| Formula | Symmetry | System | Functional | Remark | Result | measured |
|---|---|---|---|---|---|---|
| AlN(10-10), with one NH2 on each top Al and one H on each top N, after replacing 1.1 NH2 per nm² by Cl | - | reaction NH2(surface) + 1/2 Cl2(g) → Cl(surface) + 1/2 N2(g) + H2(g), 0.93 nm² cell | r2SCAN+rVV10 | not checked against measurements | integral reaction energy at this coverage, averaged from zero coverage -1.01 eV | - |
| a Si dangling bond (backed by three N) near the interface of Si3N4 on the polar faces of GaN | - | 1.0 Å into the amorphous Si3N4 from interface 2, the N face, (000-1), of GaN against Si3N4, total charge 0, reaction: Si-H + HF → Si-F + H2 | HISS + transition-state theory with a kT/h prefactor | one path at one site in one model; not checked against measurements | log10 of the zero-point-energy-corrected forward reaction frequency in Hz (s⁻¹) at 125 °C -13.2; log10 of the zero-point-energy-corrected forward reaction frequency in Hz (s⁻¹) at 400 °C -2.3; log10 of the ZPE-corrected reverse rate constant in s⁻¹ at 125 °C -12.1; log10 of the ZPE-corrected reverse rate constant in s⁻¹ at 400 °C -1.7 | - |
| N in place of O at the 180° domain wall on (100) in polar orthorhombic (Pca21) Hf0.5Zr0.5O2 | - | with the tetragonal pattern reversed and the polar layers in register, cations ordered in planes that alternate along c, charge -1, defect at (0.25, 0.25, 0.25) of the non-polar parent's cell, 4-fold O site, one defect per 51 Å² of wall, wall moving with oxygen crossing the cation plane | r2SCAN+rVV10 | not checked against measurements | energy barrier for moving the defect-free domain wall over the same wall area 0.112 eV | - |
| amorphous InGaZnO_x (In/Ga/Zn molar ratio 5/1/6) | - | In atom (neighbours O at 1.98, 2.10, 2.10, 2.28 and 2.56 Å; nearest metal Ga at 3.08 Å; 2.72 Å from the defect) at an O vacancy holding one H (charge 0; as H on metal; the missing O was bonded to 3 In and 1 Ga; nearest metals In at 2.2 Å, Ga at 2.5 Å, In at 2.7 Å, In at 2.9 Å and Zn at 3.4 Å) | LAK on r2SCAN geometries | a learned potential made the glass; it may ionize in a larger cell; this form is never the stable one in HSE06 | l = 0 component of the spin population in the atom's PAW augmentation sphere 0.003 electrons; p component of the local spin magnetization in the PAW sphere 0.001 electrons; d contribution to the atomic spin moment inside the PAW sphere 0.000 electrons | - |
| Si<sub>2</sub>H<sub>6</sub> on mono-Cl-terminated Si(100)-(2×1), both dimer atoms carrying one Cl each | - | molecular adsorbate, areal density 0.85 nm⁻² | HSE06-D3//r2SCAN+rVV10 | not checked against measurements; at best metastable, as a reacted form is lower in r2SCAN+rVV10 | adsorption energy (negative if bound) -0.30 eV | - |
| Ru(Me-amd)(CO) adsorbed on Ru(10-11) | - | Me-amd: N,N'-dimethylacetamidinate | optB88-vdW//rev-vdW-DF2 | the same calculation in rev-vdW-DF2 missed its lab check; close to its periodic image, so may depend on the cell's size | formation energy w.r.t. Ru(s) + CH<sub>4</sub>(g) + NH<sub>3</sub>(g) + H<sub>2</sub>O(g) + H<sub>2</sub>(g) 3.63 eV | - |
| (001) surface of SnF<sub>4</sub> | - | reaction Sn* + F* + CH3OH(g) → Sn(OCH3)* + HF(g) at a top Sn atom (originally bonded to 6 F), in-plane supercell area: 1.65 nm2 | HSE06-D3(BJ)//r2SCAN+rVV10 | not checked against measurements | reaction energy of ligand uptake 0.02 eV | - |
| CH<sub>2</sub>CH(ad) → CH<sub>2</sub>C(ad) + H(ad) on β-Mo<sub>2</sub>N(001) (Mo/N-terminated) | - | - | rev-vdW-DF2 | not checked against measurements | reaction energy E<sub>rxn</sub>, non-interacting separate adsorbates -0.58 eV | - |
| otherwise H-passivated 4H-SiC(000-1) surface with bilayer-high steps | - | reaction SiH2(g) → SiH2* (addition to dangling bonds; the Si atom bridges the two sites) at two neighbouring atoms of a step's edge (bare Si and bare Si), 2.62 nm² simulation cell | ωB97M-V//r2SCAN+rVV10 | r2SCAN+rVV10 missed its lab check on barriers; a spin crossing wasn't calculated; a structure isn't fully relaxed; its electronic state is in doubt; the saddle may be that of another motion | ΔE<sub>TS</sub> with reactants at infinite separation as reference -2.51 eV | - |
| Σ31 (651)[-111] symmetric tilt grain boundary in bcc Mo | - | - | DFT (r2SCAN) | - | d<sub>min</sub>(Mo-Mo) 2.48 Å | - |
| gas-phase ion-pair formation e⁻ + HfF2(NMe2)2 → HfF(NMe2)2⁺ + F⁻ + e⁻ | - | - | ωB97M-V//ωB97X-D3(BJ) | not checked against measurements | E<sub>th</sub> (thermochemical, 0 K) 9.63 eV | - |
| gas-phase dissociative electron attachment e⁻ + CH2Ph → Ph + CH2⁻ | - | parent molecule: benzyl radical | ωB97M-V//ωB97X-D3(BJ) | not checked against measurements | E<sub>th</sub> (thermochemical, 0 K) 4.65 eV | - |
| GaN | - | copper-on-gallium substitution (Cu<sub>Ga</sub>), charge +1, spin 3/2, about C3v symmetry, nucleus: Ga with 4 N at 1.94 to 1.96 Å, 6.37 Å from the atom with the most spin, mean of 6 alike | hybrid DFT (HSE06) | - | Voronoi spin population of the atom 0.001 electrons; integrated d spin density inside the atomic PAW sphere 0.001 electrons | - |
| α-quartz SiO<sub>2</sub> | P3<sub>2</sub>21 | oxygen vacancy next to a boron-on-silicon substitution (V<sub>O</sub>–B<sub>Si</sub>), charge +1, atom: B with 3 O at 1.35 to 1.37 Å, part of the defect | HSE06 ΔSCF on r2SCAN geometries | such values missed their lab check, which had only other elements; an unsure alignment | B 1s XPS chemical shift vs. B on the Si site (q = -1) 2.17 eV | - |
| wurtzite Zn<sub>0.67</sub>Mg<sub>0.33</sub>O with Li on 4.17% of the cation sites and compensating vacancies on 2.08% of the O sites | - | zero stress, single Zn<sub>30</sub>Mg<sub>16</sub>Li<sub>2</sub>O<sub>47</sub> SQS, monodomain state | hybrid DFT (HSE06) | not checked against measurements | piezoelectric stress constant e33 1.35 C/m2; piezoelectric stress constant e31 -0.55 C/m2; piezoelectric stress constant e15 -0.40 C/m2; effective thin-film piezoelectric coefficient e<sub>31</sub>,f -1.25 C/m2 | - |
| amorphous InGaZnO_x (In/Ga/Zn molar ratio 4/2/3) | - | O atom (bonded to 2 In and 2 Zn at 1.95 to 2.52 Å), undefected host, quenched structure no. 4 | LAK on r2SCAN geometries | such values missed their lab check; a learned potential made the glass | C_Q (e²qQ/h) of ¹⁷O 2.36 MHz | - |
| gaseous MgH(OH) | - | name: hydrido(hydroxo)magnesium | CCSD(T)//ωB97X-D3(BJ) | not checked against measurements | vertical IP 10.85 eV; adiabatic ionization energy (AIE) including structural rearrangement of the cation 7.32 eV; adiabatic electron affinity 0.15 eV; VDE (anion) 0.67 eV | - |
| gas-phase dissociative electron attachment e⁻ + TiCp2Me → TiCp2 + CH3⁻ | - | - | r2SCAN-D4//ωB97X-D3(BJ) | not checked against measurements | E<sub>th</sub> (thermochemical, 0 K) 2.19 eV | - |
| Σ11 (113) symmetric tilt grain boundary about the [1-10] axis in fluorite CoSi<sub>2</sub>, with Zn substituting for Co | - | areal solute density 2.13 atoms/nm² | PBEsol + Landauer transport | the same calculation in r2SCAN missed its lab check on pure metals' clean boundaries; may not be converged | additional specific resistance due to the solute 0.49 fΩ m²; RA product 2.36 fΩ m²; ⟨R⟩, average electron reflection probability 65.7 %; Landauer G/A 0.2781 ×10¹⁵ S/m² | - |
| cubic AlNi | Pm-3m | suspended (110)-oriented film, 0.2 nm in thickness,, conduction along [1-10] at 300 K, thickness of 1 atomic plane | PBEsol on rescaled r2SCAN geometries | not checked against measurements | ballistic conductance per unit width at E − E<sub>F</sub> = -0.2 eV 3.31 G₀/nm; ballistic conductance per unit width at E − E<sub>F</sub> = -0.1 eV 4.21 G₀/nm; ballistic conductance per unit width at E − E<sub>F</sub> = +0.1 eV 4.22 G₀/nm; ballistic conductance per unit width at E − E<sub>F</sub> = +0.2 eV 4.35 G₀/nm | - |
| 4H-SiC (P63mc) with B on 6.25% of the Si sites (3.0×10²¹ cm⁻³) | - | periodic array of neutral dopants, site beside 4 C (hexagonal), at the undoped r2SCAN lattice, site symmetry 3m, no spin-orbit coupling | HSE06 on r2SCAN geometries | not checked against measurements; another form is close in energy, and other methods may prefer it | number of free holes per dopant atom 1 | - |
| amorphous InGaZnO_x (In/Ga/Zn molar ratio 3/1/2) | - | In atom (bonded to 6 O; to 5 O without the defect; 2.59 Å from the defect) at interstitial H (charge -1; as a hydroxyl; nearest metals In at 2.6 Å, In at 2.6 Å, Ga at 2.7 Å, Zn at 2.8 Å and In at 3.1 Å) | LAK on r2SCAN geometries | such values missed their lab check, which had only other elements; a learned potential made the glass; it may ionize in a larger cell; metals trap two of the electrons, and in HSE06 such forms are almost never as stable as charge +1 | ¹¹⁵In quadrupole coupling C_Q (eQV_zz/h) 125 MHz | - |
| bare RuAl (110) substrate | - | O atom (in CO; bonded to C) of reacted Cr(CO)6 (split into C5CrO5 (on Al and Ru) and CO (on Al and Ru)), adsorbate coverage of 1.00 per nm² | PBEsol ΔSCF on r2SCAN+rVV10 geometries | not checked against measurements; other products may be lower | O 1s BE shift (after adding the work function of the surface without adsorbates, reference: O attached to C in Cr(CO)<sub>6</sub> vapor) -4.25 eV | - |
| GaP | - | copper-on-gallium substitution (Cu<sub>Ga</sub>) | hybrid DFT (HSE06) | less sure for a partly filled d or f shell; this method missed its lab check | E(-/0) - E<sub>VBM</sub> 0.33 eV; E<sub>CBM</sub> - E(-/0) 1.93 eV; E(2-/-) - E<sub>VBM</sub> 0.89 eV; E<sub>CBM</sub> - E(2-/-) 1.37 eV | GaP (F-43m): defect level above the valence band = 580 meV, or 0.58 eV (for Cu, acceptor), defect level above the valence band = 0.53 eV (for Cu, acceptor) |
| gas-phase reaction Sc(MeCp)3 → Sc(cyclo[C(CH2)CHCHCHCH])(MeCp) + cyclo[C(CH3)CHCH2CHCH] | - | - | transition-state theory on r2SCAN-D4//PBE0-D3(BJ) with Lindemann falloff | the same calculation in ωB97M-V missed its lab check on main-group rates; the saddle lies below the separated products; a bond opens before this saddle, over an unknown barrier | log10 of the upper-bound rate coefficient in s⁻¹ (300 °C, 100 Pa N<sub>2</sub> buffer gas) -1.7 | - |
| orthorhombic NiTiSi | Pnma | r²SCAN geometry, b < a < c setting | DFT (r2SCAN) | - | Sharvin conductance per unit area through the (111) plane 0.0752 ×10¹⁵ S/m² | - |
| an O vacancy near the interface of Al2O3 on GaN(0001) | - | 4.7 Å into the amorphous Al2O3 from interface 2, the N face, (000-1), of GaN against Al2O3, at a site bonded to 3 Al, Fermi level at the VBM of GaN, against O2 molecules | hybrid DFT (HSE06) | one site in one model; not checked against measurements | defect formation energy in charge state +1 3.15 eV; defect formation energy in charge state 0 6.07 eV | - |
| ZrNi2Al5 | I4/mmm | (001) top surface, current in that plane and perpendicular to [100], single crystal with fully diffuse surfaces | r2SCAN + a Boltzmann size-effect model | not checked against measurements; its bulk resistivity comes from a calculation that missed its lab check | 295 K resistivity of a square nanowire, 5 nm × 5 nm cross-section 34.1 μΩ cm; 295 K resistivity of a square nanowire, 10 nm × 10 nm cross-section 22.6 μΩ cm; 295 K resistivity of a square nanowire, 20 nm × 20 nm cross-section 16.7 μΩ cm | - |
| Fe–Rb pair (neutral atoms, isolated) | - | lowest potential curve found, separated-atom asymptote set to zero | scalar-relativistic CCSD(T) | not checked against measurements | pair potential V(r) at r = 0.35 Å 4370.7 eV; pair potential V(r) at r = 0.4 Å 2998.3 eV; pair potential V(r) at r = 0.45 Å 2142.0 eV; pair potential V(r) at r = 0.5 Å 1574.5 eV; pair potential V(r) at r = 0.6 Å 885.4 eV; pair potential V(r) at r = 0.7 Å 520.9 eV | - |
| SiH<sub>2</sub>I on Si-terminated NbSi<sub>2</sub>(10-12) | - | - | RPBE//rev-vdW-DF2 | the same calculation in rev-vdW-DF2 missed its lab check; a bond is so stretched that an adsorbate may be little more than its pieces | reaction energy to form it from the gases SiH<sub>4</sub>, HI and H<sub>2</sub> -1.18 eV | - |
| 4H phase of RbTaO<sub>3</sub> | - | C2221 crystal, free of mechanical stress | r2SCAN+rVV10 | not checked against measurements; the 4H hexagonal cell's phonons weren't tested | lattice constant along the shortest axis 5.933 Å; length of the intermediate cell axis 5.965 Å; length of the longest cell axis 9.648 Å; formula unit volume V<sub>fu</sub> 73.80 Å^3; maximum atomic displacement from ideal positions 0.18 Å | - |
| a-HfO<sub>2</sub> with OH coverage of 6.7 nm⁻² | - | surface Hf atom (bonded to 6 O, and to O of the adsorbate; 3.2 Å below the adsorbate-free surface's top heavy atom) beside intact adsorbed iPrOH, adsorbate coverage of 0.84 per nm² | r2SCAN ΔSCF on r2SCAN+rVV10 geometries | its lab check passed, but had no case like this; one small patch, and a learned potential made the glass; less sure for a transition metal in a compound | Hf 4f7/2 core-level shift with respect to the substrate line 0.28 eV; initial-state contribution to the substrate-referenced hafnium 4f7/2 binding-energy shift 0.18 eV; final-state component of the Hf 4f7/2 CLS (referenced to the substrate line) 0.10 eV | - |